* RhKCs2Cl6 (Fm-3m), V_Cl (q = 0) center, 40-atom supercell, referenced to the pure elements: PET-OMat-S (machine-learned potential) formation energy 2.3 eV
* W2AgYO8 (C2/m), V_W (q = 0) center (6-fold site), 24-atom supercell, referenced to the pure elements: hybrid DFT (HSE06) formation energy 12.5 eV
* Nb3Ca2O8 (C2/m), V_O (q = 0) center (next to 2 Nb), 26-atom supercell, referenced to the pure elements: AM05 (remark: doubtful: it includes the strain energy of another functional's geometry) formation energy 6.0 eV
* Ge3Si13 (Pmm2), Li_i (q = 0) center, in the germanium-rich limit, using a cell of 32 atoms: DFT (PBEsol) formation energy 0.0 eV
* SnPt6Ba2Ge (C2/m), H_i (q = 0) center, 30-atom supercell, referenced to the pure elements: mBEEF (remark: doubtful: it includes the strain energy of another functional's geometry) formation energy 0.2 eV
* Sr3Pt4Zn4 (I-42m), neutral Zn vacancy, 33-atom cell, from the pure elements: SevenNet-l3i5 (machine-learned potential) formation energy 1.1 eV
* RhWNb14 (Cmmm), V_Nb (q = 0) center (site 2 of 6), 32-atom supercell, referenced to the pure elements: DFT (r2SCAN) formation energy 3.0 eV
* In8P4As3Sb (P3m1), neutral In vacancy (site 1 of 8), 48-atom cell, from the pure elements: DFT-LDA (remark: doubtful: it includes the strain energy of another functional's geometry) formation energy 4.1 eV
* Ga3In2P3S3 (Pm), V_S (q = 0) center (2-fold site), 33-atom supercell, referenced to the pure elements: BEEF-vdW (remark: doubtful: it includes the strain energy of another functional's geometry) formation energy 0.9 eV
* CaRu2P2 (I4/mmm), neutral Ru vacancy, 25-atom cell, from the pure elements: r2SCAN+rVV10 formation energy 1.9 eV
* CuPd2Hf (P4/mmm), V_Cu (q = 0) center, 32-atom supercell, referenced to the pure elements: hybrid DFT (HSE06) (remark: doubtful: it includes the strain energy of another functional's geometry) formation energy 0.9 eV
* In5Ga2P3Sb4 (Cm), neutral Ga vacancy (site 2 of 2), 42-atom cell, from the pure elements: DFT (PBEsol) (remark: doubtful) formation energy 1.3 eV
* Al4GeSiO10 (Amm2), neutral O vacancy (site 5 of 6), 48-atom cell, from the pure elements: MACE-MPA-0 (machine-learned potential) formation energy 5.0 eV
* Pd6VSb (P4/mmm), v_Pd (q = 0) center (next to 8 Pd and 4 Sb), 32-atom supercell, referenced to the pure elements: r2SCAN+D3(BJ)-ATM (remark: doubtful: it includes the strain energy of another functional's geometry) formation energy 1.0 eV
* AgIrRu6 (P4/mmm), Ir_Ag (q = 0) center, 32-atom supercell, referenced to the pure elements: DFT (r2SCAN) formation energy -2.4 eV
* GaTi3 (Pm-3n), Ga_Ti (q = 0) center, in the gallium-rich limit, using a cell of 32 atoms: DFT (r2SCAN) formation energy -0.5 eV
* BiPtSb (P2_13), Pt_Bi (q = 0) center, 24-atom supercell, referenced to the pure elements: DFT (r2SCAN) formation energy 1.4 eV
* Zr5Sn3Si (P63/mcm), neutral Si-on-Sn antisite, 36-atom cell, from the pure elements: PET-OMAD-S (machine-learned potential) formation energy -0.1 eV
* Al3Co2RhHf3 (P31m), V_Hf (q = 0) center, 27-atom supercell, referenced to the pure elements: PET-OMat-S (machine-learned potential) formation energy 3.4 eV
* ZrHf6CN6 (R3m), V_N (q = 0) center (site 3 of 6), 56-atom supercell, referenced to the pure elements: rev-vdW-DF2 (remark: doubtful: it includes the strain energy of another functional's geometry) formation energy 3.9 eV
* Zn5Mg3Se4Te4 (Pm), V_Te (q = 0) center (site 2 of 4), 32-atom supercell, referenced to the pure elements: DFT (r2SCAN) formation energy 3.5 eV
* Mg3Pb4S3Se4 (R3m), neutral Pb vacancy (site 1 of 4), 42-atom cell, from the pure elements: optB88-vdW (remark: doubtful: it includes the strain energy of another functional's geometry) formation energy 1.9 eV
* Ca2AuO2Br (R-3m), neutral Au-on-Br antisite, 24-atom cell, from the pure elements: hybrid DFT (HSE06) (remark: doubtful: it includes the strain energy of another functional's geometry) formation energy 3.4 eV
* LiSr2Fe2N3 (C2/c), neutral Sr vacancy, 32-atom cell, from the pure elements: DFT (PBEsol) formation energy 2.8 eV
* Sc4SbTe3 (Cmmm), Sc_i (q = 0) center, 32-atom supercell, referenced to the pure elements: DFT (PBEsol) formation energy 2.8 eV
* ScY4P5 (I4/m), O_i (q = 0) center, 30-atom supercell, referenced to the pure elements: DFT (PBEsol) formation energy -2.0 eV
* Mo2SrSi2C (P4/mmm), V_Si (q = 0) center, 24-atom supercell, referenced to the pure elements: PET-OMat-S (machine-learned potential) formation energy 1.6 eV
* FeAcNaH6 (P3m1), V_Ac (q = 0) center, 54-atom supercell, referenced to the pure elements: MS0 (remark: doubtful: it includes the strain energy of another functional's geometry) formation energy 5.4 eV
* BaInVF6 (P3m1), neutral Ba interstitial, 27-atom cell, from the pure elements: hybrid DFT (HSE06) (remark: doubtful: it includes the strain energy of another functional's geometry) formation energy -0.6 eV
* NiInSb (F-43m), Sb_Ni (q = 0) center, 24-atom supercell, referenced to the pure elements: hybrid DFT (HSE06) (remark: doubtful: it includes the strain energy of another functional's geometry) formation energy 3.4 eV
* PtCoWTi (Pmmm), V_Pt (q = 0) center, 32-atom supercell, referenced to the pure elements: SevenNet-l3i5 (machine-learned potential) (remark: doubtful: it relaxed to a cell whose proportions differ from the given one's by over 8%) formation energy 3.2 eV
* ZnLiCl3 (C2/m), Xe_i (q = 0) center, 30-atom supercell, referenced to the pure elements: mBEEF (remark: doubtful: it includes the strain energy of another functional's geometry) formation energy 2.7 eV